compound  space group  case  theory  remark  result
anti-PbCl2-type Cs₂Se  -  neutral Va_Cs defect (3-fold site), 24-atom cell  GGA-PBE  doubtful: the moment doesn't fit the electron count, so bands are partly filled on this k-mesh  cell spin magnetic moment 0.600 μB; max. atomic spin moment ms 0.039 μB
SrSc₂ZrO₆ (strontium scandium zirconium oxide)  Pmc2₁  neutral Scᵢ defect, 40-atom cell  r²SCAN+rVV10  -  cell spin magnetic moment 1 μB; max. atomic spin moment ms 0.252 μB
Ga₅AlN₆ (gallium aluminum nitride)  P31m  C_N defect (site 3 of 3), 5.56% C  GGA-PBE  doubtful: the moment doesn't fit the electron count, so bands are partly filled on this k-mesh  cell spin magnetic moment 0.849 μB; max. atomic spin moment ms 0.208 μB
In₃P₂As  P3m1  neutral Va_As defect, 24-atom cell  GGA-PBE  doubtful  cell spin magnetic moment 0.493 μB; max. atomic spin moment ms 0.029 μB
ordered In₀.₅Ga₁.₅BP₃  P3m1  neutral Va_P defect (site 5 of 6), 36-atom cell  LDA  doubtful  cell spin magnetic moment 0.087 μB; max. atomic spin moment ms 0.020 μB
Cs₅RbCl₆ (cesium rubidium chloride)  P3̄m1  O_Cl defect (site 3 of 3), 1 in 18  GGA-PBEsol  -  cell spin magnetic moment 1 μB
ordered Ge₁.₅Si₁.₅N₄  Pm  neutral Va_Ge defect (site 2 of 3), 28-atom cell  rVV10  -  cell spin magnetic moment 3.997 μB; max. atomic spin moment ms 0.639 μB
hexagonal CdTe  -  neutral Va_Cd defect, 36-atom cell  r²SCAN+D4  doubtful  cell spin magnetic moment 0.494 μB; max. atomic spin moment ms 0.052 μB
cubic SrTiO₃  -  vanadium-on-Ti substitution, 25% V  GGA-PBE  -  cell spin magnetic moment 1 μB; max. atomic spin moment ms 0.787 μB
ordered LiTa₀.₅Nb₀.₅O₃  R3  neutral Va_Li defect (site 2 of 2), 40-atom cell  GGA-PBE  -  cell spin magnetic moment 0.997 μB; max. atomic spin moment ms 0.079 μB
Si3GeO8  P1  Al substituting for Si (site 1 of 3), 1 in 6  BLYP+D3(BJ)  -  cell spin magnetic moment 1 μB; max. atomic spin moment ms 0.207 μB
ordered In₀.₅Al₀.₅P₀.₇₅As₀.₂₅  R3m  neutral Va_In defect (next to 4 P), 32-atom cell  GGA-PBE  doubtful: the moment doesn't fit the electron count, so bands are partly filled on this k-mesh  cell spin magnetic moment 1.131 μB; max. atomic spin moment ms 0.292 μB
ferroelectric LiTaO3  R3c  Zr substituting for Ta, 1 in 8  GGA-PBE  -  cell spin magnetic moment 1 μB; max. atomic spin moment ms 0.083 μB
ScAl3N4  Cm  Ca substituting for Sc (site 2 of 2), 1 in 4  GGA-PBE  -  cell spin magnetic moment 0.997 μB; max. atomic spin moment ms 0.356 μB
ordered Si₀.₅Ge₀.₅O₂  Pnc2  vanadium-on-Ge substitution, 1 in 4  GGA-PBE  -  cell spin magnetic moment 1 μB; max. atomic spin moment ms 0.968 μB
TiPN₃  Amm2  neutral Va_P defect, 30-atom cell  GGA-PBEsol  doubtful  cell spin magnetic moment 1 μB; max. atomic spin moment ms 0.293 μB